[DFT-PBEsol] Hg3CdZn2Te6 (space group No. 8): energy of mixing from ZnHgTe2 and CdHgTe2 in the Cm structure = 6.832 meV/atom